* HCOOH(a) → HCO(a) + OH(a) on oxygen-precovered molybdenum (110) at 10.7 O nm⁻², A = 1.12 nm²: optB88-vdW//rev-vdW-DF2 (remark: the same calculation in rev-vdW-DF2 missed its lab check on clean surfaces' barriers; the layer rearranges into a lower form than its reference; the layer has a lower arrangement that the search missed; the barrier may be far too high, as the path may not begin at the reactant's lowest pose; counts from the reactant's rearranged layer; the top may be too high, as its layer is in a higher form than the reactant's) activation energy from the adsorbed reactant 0.85 eV
* reaction Al(CH3CH(CH2)CH3)(dmap)* → Al(CH3CH(CH2)CH3)* + dmap* on Al/Ni-terminated NiAl(110), dmap: 1-dimethylamino-2-propoxide: optB88-vdW//rev-vdW-DF2 (remark: the same calculation in rev-vdW-DF2 missed its lab check; the saddle has no imaginary mode on a rigid slab; a much lower path may exist; DFT didn't follow the whole path) activation energy from the adsorbed reactant 1.41 eV
* the reaction SiCl2I* → SiClI* + Cl* on Si-terminated C49-TiSi2(021) (axes a < c < b): r2SCAN+rVV10//rev-vdW-DF2 (remark: the same calculation in rev-vdW-DF2 missed its lab check; the surface itself rearranges; a bond is so stretched that an adsorbate may be little more than its pieces; the barrier may be far too high, as the path may not begin at the reactant's lowest pose) activation energy from the adsorbed reactant 0.63 eV
* C₂H₅* → CH₃CH* + H* on Ru(0001): RPBE//rev-vdW-DF2 activation energy from the adsorbed reactant 0.28 eV
* SiH₂CH₃* → SiHCH₃* + H* on the Si-terminated Mo₅Si₃(110) surface: optB88-vdW//rev-vdW-DF2 (remark: the same calculation in rev-vdW-DF2 missed its lab check; the barrier may be too low, as DFT didn't follow the whole path) activation energy from the adsorbed reactant 0.66 eV
* HCOOH* → CHOH* + O* on Rh(111) already carrying 9.9 × 10¹⁴ CO/cm², A = 1.01 nm²: rev-vdW-DF2 (remark: this method missed its lab check on clean surfaces' barriers; the barrier may be too high, as the path starts above the reactants' lowest state) activation energy from the adsorbed reactant 1.98 eV, Ea of the reverse step, with the products adsorbed apart as the reference 0.89 eV, transition-state energy relative to the gas-phase reactant 1.09 eV
* *W(CH₃)₆ → *W(CH₃)₅ + *CH₃ on the Si-terminated (112) facet of tetragonal-phase WSi₂: rev-vdW-DF2 (remark: this method missed its lab check) activation energy from the adsorbed reactant 0.11 eV, transition-state energy relative to the gas-phase reactant -0.48 eV
* scission of chemisorbed SiFCH₃ into adsorbed CH₃ and adsorbed SiF on CsCl-type RuSi(110) with Ru/Si termination: optB88-vdW//rev-vdW-DF2 (remark: the same calculation in rev-vdW-DF2 missed its lab check) activation energy from the adsorbed reactant 1.16 eV
* CH₃CH₂CH₂C* dissociation to CH₃CH₂CHC* + H* over Si-terminated TiSi(210) (lattice constants b < c < a): RPBE//rev-vdW-DF2 activation energy from the adsorbed reactant 0.69 eV
* reaction Al(C2H5)(acac)* → Al(C2H5)* + acac* on Al-terminated θ-CuAl2(001), acac: acetylacetonate: r2SCAN+rVV10//rev-vdW-DF2 (remark: the same calculation in rev-vdW-DF2 missed its lab check; DFT didn't follow the whole path) activation energy from the adsorbed reactant 0.99 eV
* SiCl₄* → SiCl₃* + Cl* on Cu(111): r2SCAN+rVV10//rev-vdW-DF2 (remark: the same calculation in rev-vdW-DF2 missed its lab check) activation energy from the adsorbed reactant 0.75 eV, transition-state energy relative to the gas-phase reactant 0.23 eV
* CH₂C(ads) → CHC(ads) + H(ads) on Si-terminated tetragonal MoSi₂(112): optB88-vdW//rev-vdW-DF2 (remark: the same calculation in rev-vdW-DF2 missed its lab check; the surface itself rearranges) activation energy from the adsorbed reactant 1.52 eV
* the reaction ring-C6* → chain-C6* on Ni-terminated δ-Ni2Si(100) (axes b < a < c), chain-C6: a chain of bare carbon atoms, ring-C6: a ring of bare carbon atoms: optB88-vdW//rev-vdW-DF2 (remark: the same calculation in rev-vdW-DF2 missed its lab check) activation energy from the adsorbed reactant 0.26 eV
* reaction Si(CH3)3(N(CH3)2)* → Si(CH3)2(N(CH3)2)* + CH3* on W(110): optB88-vdW//rev-vdW-DF2 (remark: the same calculation in rev-vdW-DF2 missed its lab check) activation energy from the adsorbed reactant 0.72 eV, transition-state energy relative to the gas-phase reactant -0.45 eV
* dissociation of adsorbed cyclo[C(CCH₃)CCHCHCH] into cyclo[C(CCH₂)CCHCHCH]* and H* on Ni/Si-terminated NiSi(111): optB88-vdW//rev-vdW-DF2 (remark: the same calculation in rev-vdW-DF2 missed its lab check) activation energy from the adsorbed reactant 1.01 eV
* the reaction CH3CH* → CH3* + CH* on Ni(111): optB88-vdW//rev-vdW-DF2 (remark: the same calculation in rev-vdW-DF2 missed its lab check) activation energy from the adsorbed reactant 0.93 eV
* CH₂CH₂OH* → CH₂CHOH* + H* on Ir(111): rev-vdW-DF2 (remark: this method missed its lab check) activation energy from the adsorbed reactant 0.60 eV
* loss of one Br atom from adsorbed ScBr₃ to the Al/Sc-terminated Al₃Sc(111) surface, leaving ScBr₂* and Br*: RPBE//rev-vdW-DF2 activation energy from the adsorbed reactant 0.76 eV, transition-state energy relative to the gas-phase reactant -1.22 eV